Computed values

[PBE] MnVInB2 (manganese vanadium indium boride) in C2/m (remark: doubtful): E_mix (ref. Mn2InB2 and V2InB2, both Cmmm) = 15.62 meV atom⁻¹